First-principles data

Compound & Case & Functional & Remark & Thermodynamically stable charge state across the entire band gap of Si [e] \\
\hline
Si dangling bond (backed by two O and one Si) with Sb in place of the Si near the interface of SiO2 on Si(110) & d$_{int}$ = 1.4 Å (in a-SiO$_{2}$, from interface #1) & HSE06 & one site in one model; shallow levels aren't counted & 0.00 \\